compound & space group & case & method & smallest-magnitude principal value of the ¹⁷O hyperfine tensor [MHz] & ¹⁷O HFC principal value Aii (second largest in magnitude) [MHz] & ¹⁷O A-tensor eigenvalue of largest magnitude [MHz] & core-polarization contribution to the ¹⁷O isotropic hyperfine coupling constant [MHz] \\
\hline
monoclinic HfO2 & P2_1/c, #14 & Si_Hf–Ta_Hf center, charge 0, spin 1/2, about C1 symmetry, nucleus: O with 1 Si at 1.67 Å and 2 Hf at 2.13 to 2.18 Å, 1.67 Å from the atom with the most spin & HSE06 hybrid DFT & -57.7 & -59.1 & -85.2 & 5.66 \\
monoclinic ZrO2 & P21/c & Cl on O's site next to interstitial F, charge -1, spin 1/2, on the O site with 3 Zr at a mean 2.09 Å, about C1 symmetry, nucleus: O with 4 Zr at 2.12 to 2.27 Å, 2.12 Å from the atom with the most spin & HSE06 hybrid DFT & 6.41 & 8.74 & -11.3 & 2.99 \\